Simulation summary

When Sc4C2SbF2 (P63/mmc) is calculated with r2SCAN, the ρ is 4.58 g/cc, the energy relative to the most stable decomposition products is 14 meV/atom, the cohesive energy per atom is 5.84 eV per atom and the density of states at the Fermi level is 0.18 per eV per atom.

We ran r2SCAN on an orthorhombic YCu3S3(111) slab (Pnma) (remark: perhaps lowered by a distortion) and found that its γ_surf is 0.55 J/m^2.

We ran r2SCAN on tetragonal Hf2TiSi2 (P4/mbm) and found that its E_form is -0.84 eV per atom.

When triclinic MoTeO6 (P-1) is calculated with r2SCAN+U, the E_form is -1.46 eV per atom.

When a neutral vacant La site in hexagonal LaPtAs (P6_3/mmc) is calculated with r2SCAN, the vacancy-induced Δμ_tot is 0.00 Bohr magnetons.

We ran LDA on monoclinic MoGe2 (C2/m) and found that its ρ is 8.60 g/cc, its energy relative to the most stable decomposition products is 81 meV/atom and its density of states at the Fermi level is 0.33 per eV per atom. Experimentally, MoGe2 (β, MoSi2 type, I4/mmm) has a density of 8.91 g/cm³ (calculated from X-ray cell).

We ran HSE06 on trigonal ZrSe2 (P-3m1) and found that its E_form is -1.56 eV per atom.

We ran r2SCAN on trigonal TiRu4Ga5 (P-3m1) and found that its cell volume per atom is 15.6 A^3/atom.